First-principles data

With r²SCAN, we obtain for an O atom (bonded to 2 Ga and 1 Zn; 3.39 Å from the defect) at an O vacancy holding two H (charge +2; as one H on metal and a hydroxyl; the missing O was bonded to 3 In and 1 Zn; nearest metals In at 2.0 Å, In at 2.3 Å, In at 2.4 Å, Zn at 2.4 Å and Zn at 3.0 Å) in amorphous-phase InGaZnO4 (remark: not checked against measurements; a learned potential made the glass; without the cell's charged background, about 0.2 eV higher per unit of positive charge; with the core hole its sign may differ) an initial-state O 1s binding energy relative to the average for oxygen in the defect-free film of -0.33 eV and an initial-state oxygen 1s core-electron binding energy minus that of the same atom without the defect of 0.26 eV.